Ni2AuAl3 (space group P4/mmm, tetragonal), Mössbauer hyperfine parameters of 197Au; r2SCAN meta-GGA; Au Mössbauer ΔEQ: 0.38 mm/s; electric field gradient Vzz at Au: 3.59 ×10²¹ V/m²; Au quadrupolar asymmetry parameter ηQ: 0.00
bismuth tellurobromide/bismuth triiodide heterobilayer; r²SCAN+rVV10 with HSE06 band edges (remark: this method failed a lab check: barrier for holes); VBM of the bottom layer relative to the top layer: 0.126 eV
BaAgSeF (space group P4/nmm, tetragonal), Mn_Ag, Δμ at the growth limit of lowest defect ΔHf; r²SCAN with HSE06 band edges (remark: further charges may be stable); defect formation energy of the +1 charge state for EF at the valence band edge: -0.95 eV
BaGa2Si2O8 (space group C2/c), O vacancy, site 8f at 0.25 0.12 0.0; HSE06 hybrid DFT (remark: further charges may be stable); (+2/0) defect level above the top of the valence band: 3.09 eV; (+2/0) defect level below the bottom of the conduction band: 2.91 eV